Computed values

* (101) surface of α-cristobalite SiO2 with a single-silanol density of 4.9 nm⁻², C atom (in C5H15N2Si; bonded to 3 H and N; one of 4 alike) of the adsorbed product of the step O-H* + SiMe2(NMe2)2 → O-SiMe(NMe2)2* + CH4, coverage = 0.61/nm2: r2SCAN+rVV10 (remark: the product may have lower forms) minimum bond distance r_min(C–H) 1.09 angstrom, length of the longest carbon–hydrogen bond 1.10 angstrom, interatomic distance between bonded C and N atoms 1.47 angstrom, vertical distance above the highest heavy atom of the adsorbate-free surface 1.7 angstrom
* clean (0001)-oriented α-Al2O3 surface, C atom (bonded to 3 H and N; one of 4 alike) of intact adsorbed W(NtBu)2(NMe2)2, coverage = 0.73/nm2: r2SCAN+rVV10 minimum bond distance r_min(C–H) 1.09 angstrom, length of the longest carbon–hydrogen bond 1.10 angstrom, interatomic distance between bonded C and N atoms 1.48 angstrom, vertical distance above the highest heavy atom of the adsorbate-free surface 2.7 angstrom
* clean TiN(100) slab, C atom (in C2H6N; bonded to 3 H and N; one of 2 alike) of the adsorbed product of the step SiMe3(NMe2) → SiMe3* + NMe2*, coverage = 0.86/nm2: r2SCAN+rVV10 (remark: the product may have lower forms) minimum bond distance r_min(C–H) 1.10 angstrom, length of the longest carbon–hydrogen bond 1.11 angstrom, interatomic distance between bonded C and N atoms 1.44 angstrom, vertical distance above the highest heavy atom of the adsorbate-free surface 2.9 angstrom
* pristine ruthenium (0001) substrate, C atom (bonded to 2 H and C, and to 2 Ru of the surface; one of 2 alike) of intact adsorbed C2H4, coverage = 0.99/nm2: r2SCAN+rVV10 minimum bond distance r_min(C–H) 1.09 angstrom, length of the longest carbon–hydrogen bond 1.14 angstrom, C–C bond length 1.45 angstrom, smallest r(C–Ru) to a substrate atom 2.18 angstrom, largest C(adsorbate)–Ru(surface) bond distance 2.36 angstrom, vertical distance above the highest heavy atom of the adsorbate-free surface 1.9 angstrom
* pristine iridium (111) substrate, C atom (bonded to 2 H, C and Al, and to Ir of the surface) of intact adsorbed AlEt3, coverage = 0.98/nm2: r2SCAN+rVV10 (remark: partly dissociated, with a bond stretched by over 18%) minimum bond distance r_min(C–H) 1.10 angstrom, length of the longest carbon–hydrogen bond 1.11 angstrom, C–C bond length 1.52 angstrom, interatomic distance between bonded C and Al atoms 2.36 angstrom, C(adsorbate)-Ir(surface) bond distance 2.19 angstrom, vertical distance above the highest heavy atom of the adsorbate-free surface 2.3 angstrom
* pristine molybdenum (110) substrate, C atom (bonded to 2 H and 2 C, and to Mo of the surface) of intact adsorbed butanal, coverage = 0.89/nm2: r2SCAN+rVV10 minimum bond distance r_min(C–H) 1.09 angstrom, length of the longest carbon–hydrogen bond 1.16 angstrom, C-C bond length (min) 1.51 angstrom, longest C-C bond distance 1.53 angstrom, C(adsorbate)-Mo(surface) bond distance 2.58 angstrom, vertical distance above the highest heavy atom of the adsorbate-free surface 2.6 angstrom
* pristine tungsten (110) substrate, C atom (in CH3; bonded to 3 H, and to 3 W of the surface) of the adsorbed product of the step SiMe3* → SiMe2* + Me* (earlier: SiMe3(NMe2) dissociates at its bond to NMe2), coverage = 0.88/nm2: r2SCAN+rVV10 (remark: the product may have lower forms) minimum bond distance r_min(C–H) 1.11 angstrom, length of the longest carbon–hydrogen bond 1.13 angstrom, smallest r(C–W) to a substrate atom 2.25 angstrom, largest C(adsorbate)–W(surface) bond distance 2.46 angstrom, vertical distance above the highest heavy atom of the adsorbate-free surface 1.7 angstrom
* clean monoclinic HfO2(-111) slab, C atom (bonded to 2 H and 2 C; one of 2 alike) of intact adsorbed Ru(EtCp)2, coverage = 0.76/nm2: r2SCAN+rVV10 minimum bond distance r_min(C–H) 1.09 angstrom, length of the longest carbon–hydrogen bond 1.10 angstrom, C-C bond length (min) 1.50 angstrom, longest C-C bond distance 1.52 angstrom, vertical distance above the highest heavy atom of the adsorbate-free surface 3.6 angstrom
* OH-terminated amorphous InGaZnO4 (6.9 OH nm⁻²), C atom (bonded to 3 H and C; one of 3 alike) of intact adsorbed GaEt3, coverage = 0.86/nm2: r2SCAN+rVV10 (remark: one small patch, and a learned potential made the glass; the surface is metastable, as it has a lower form) minimum bond distance r_min(C–H) 1.09 angstrom, length of the longest carbon–hydrogen bond 1.10 angstrom, C–C bond length 1.53 angstrom, vertical distance above the highest heavy atom of the adsorbate-free surface 2.2 angstrom
* bare RuAl(110), C atom (bonded to 2 H and 2 C; one of 2 alike) of intact adsorbed tricarbonyl(1,3-cyclohexadiene)ruthenium, coverage 1.00 per nm²: r2SCAN+rVV10 minimum bond distance r_min(C–H) 1.09 angstrom, length of the longest carbon–hydrogen bond 1.10 angstrom, C-C bond length (min) 1.51 angstrom, longest C-C bond distance 1.53 angstrom, vertical distance above the highest heavy atom of the adsorbate-free surface 4.7 angstrom
* gaseous diisopropyltellurium (Te(iPr)2), C atom (bonded to 3 H and C; one of 4 alike), free gas-phase molecule: r2SCAN+rVV10 minimum bond distance r_min(C–H) 1.09 angstrom, length of the longest carbon–hydrogen bond 1.10 angstrom, C–C bond length 1.52 angstrom